Simulation summary

At the r2SCAN level, NbOI2-type monolayer NbOI2 (in a form with the cell's two metals shifted opposite ways, on its own relaxed lattice) (remark: not checked against measurements) shows a ΔE relative to the polar phase of 2.89 meV per 8-atom cell.
At the r2SCAN level, an NbOI2-type monolayer of NbOBr2 (in a form with no polar shift, on the polar form's lattice) (remark: not checked against measurements) shows a ΔE relative to the polar phase of 48.17 meV per 8-atom cell.
At the LDA level, single-layer NbOCl2 with the NbOI2-type structure (in a form with the cell's two metals shifted opposite ways, on the polar form's lattice) (remark: not checked against measurements) shows a ΔE relative to the polar phase of 2.64 meV per 8-atom cell.